AuLiS (Cmcm) / PET-OMAD-S (machine-learned potential) (remark: without LO-TO splitting) / highest-frequency Γ mode without LO–TO splitting 372 cm⁻¹